## β-Si3N4(0001) with 6.0 OH and 6.0 NH per nm², etch step (*N)2(*NH)Si(OH) + H2O(g) → (*N)2Si(OH)2···*NH2 (H2O adding across the Si-N back bond (to *NH)), 1.50 nm² cell
HSE06-D3(BJ)//r²SCAN+rVV10 with a CCSD(T) cluster correction results
remark: r2SCAN+rVV10 missed its lab check on barriers; the surface is metastable, as it has a lower form
activation barrier relative to the adsorbed reactants: 2.16 eV
barrier height relative to the separated reactants: 1.62 eV
reverse barrier height: 0.59 eV